{"formula": "monoclinic Pd₂Au₂AgCu₂", "sg": "C2/m", "xc": "r2SCAN", "electronic DOS in a window of about ±0.2 eV centered on the Fermi energy [states/eV per atom]": 0.278}
{"formula": "tetragonal Au₃Cu₂", "sg": "I4/mmm", "xc": "PBEsol", "electronic DOS in a window of about ±0.2 eV centered on the Fermi energy [states/eV per atom]": 0.313}
{"formula": "monoclinic Ta₂NiGe", "sg": "P2₁/m", "case": "(010) facet, 7.2-Å-thick slab", "xc": "HSE06", "electronic DOS in a window of about ±0.2 eV centered on the Fermi energy [states/eV per atom]": 0.598}
{"formula": "tetragonal LaTa₂Ru₃", "sg": "P4/mmm", "case": "(110) facet, 6.6-Å-thick slab", "xc": "r2SCAN", "electronic DOS in a window of about ±0.2 eV centered on the Fermi energy [states/eV per atom]": 1.098}
{"formula": "hexagonal IrCu₃", "sg": "P6₃/mmc", "case": "(101̄0) facet, 13.4-Å-thick slab", "xc": "HISS", "electronic DOS in a window of about ±0.2 eV centered on the Fermi energy [states/eV per atom]": 0.446}
{"formula": "orthorhombic BaZnSn₂", "sg": "Cmcm", "case": "(001) facet, 9.5-Å-thick slab", "xc": "PBEsol", "electronic DOS in a window of about ±0.2 eV centered on the Fermi energy [states/eV per atom]": 0.550}
{"formula": "monoclinic IrTe₅", "sg": "C2/m", "case": "(010) facet, 6.1-Å-thick slab", "xc": "HSE06", "electronic DOS in a window of about ±0.2 eV centered on the Fermi energy [states/eV per atom]": 0.428}
{"formula": "monoclinic TaMo₂S₆", "sg": "Cm", "case": "two-dimensional crystal, layer number N = 1", "xc": "PBEsol", "electronic DOS in a window of about ±0.2 eV centered on the Fermi energy [states/eV per atom]": 0.320}
{"formula": "rhombohedral Co₃Cu", "sg": "R3̄m", "case": "(112̄0) facet, 4.9-Å-thick slab", "xc": "AM05", "electronic DOS in a window of about ±0.2 eV centered on the Fermi energy [states/eV per atom]": 1.029, "maximum local spin moment [Bohr magnetons]": 1.828}
{"formula": "tetragonal SrCa₂Pd₂", "sg": "P4/mbm", "case": "(100) facet, 3.9-Å-thick slab", "xc": "WC", "remark": "doubtful", "electronic DOS in a window of about ±0.2 eV centered on the Fermi energy [states/eV per atom]": 0.459}
{"formula": "tetragonal Y₂Sc₄Sn₃O₂", "sg": "I4/mmm", "case": "(101) facet, 4.3-Å-thick slab", "xc": "optB88-vdW", "electronic DOS in a window of about ±0.2 eV centered on the Fermi energy [states/eV per atom]": 0.976}
{"formula": "Hf2NbWC4", "sg": "C2/m", "case": "(010) surface, 7.9 Å film", "xc": "TASK", "electronic DOS in a window of about ±0.2 eV centered on the Fermi energy [states/eV per atom]": 0.316}
{"formula": "Ca3WN3", "sg": "P63/m", "case": "(0001) surface, 5.0 Å film", "xc": "HSE06", "electronic DOS in a window of about ±0.2 eV centered on the Fermi energy [states/eV per atom]": 0.627}
{"formula": "tetragonal SrAuZn₃", "sg": "I4mm", "xc": "vdW-DF3-opt1", "electronic DOS in a window of about ±0.2 eV centered on the Fermi energy [states/eV per atom]": 0.513}
{"formula": "Mn₂Rh₃Ge", "case": "(010) thin film, ~13 Å thick, indexed on the ordered crystal's axes, outermost Mn replaced by Re", "xc": "HSE06", "electronic DOS in a window of about ±0.2 eV centered on the Fermi energy [states/eV per atom]": 0.252, "spin polarization near the Fermi level [%]": 16.22, "maximum local spin moment [Bohr magnetons]": 4.220}
{"formula": "L10 CoNi", "case": "(110) facet, 3.4-Å-thick slab", "xc": "r2SCAN+SOC", "electronic DOS in a window of about ±0.2 eV centered on the Fermi energy [states/eV per atom]": 0.876, "maximum local spin moment [Bohr magnetons]": 2.031, "maximum on-site orbital magnetic moment (absolute value) [Bohr magnetons]": 0.079}